DFT results

We ran DFT-r2SCAN on Ta4Mo3 (P6/mmm) and found that its formation energy is 0.0 eV atom⁻¹.

We ran HISS on ordered Mg0.6Hg0.4Se(100) surface (I-4m2) (4.3 Å thin film) and found that its calculated min. direct gap is 2.662 eV.